DFT results

1. unsupported 5-cation-layer (111) slab cleaved from ferroelectric o-HfO2 (Pca21), polar axis c, in-plane lattice relaxed, with areas as cut, with 1 × (OH⁻ added on the positive face and H⁺ added on the negative face) per 45 Å² cell: LDA on r2SCAN+rVV10 geometries (remark: not checked against measurements) surface energy (mean of both faces, relative to the crystal and free H2O at 0 K) 1.03 J/m², energy relative to the bulk monoclinic (P21/c) phase and free H2O at 0 K 338.7 meV per cation, energy of the crystal that it was cut from relative to the bulk monoclinic (P21/c) phase 48.6 meV per cation, energy change from the bare film (per pair of charges put on the faces, taking up H2O, negative if favorable) -3.123 eV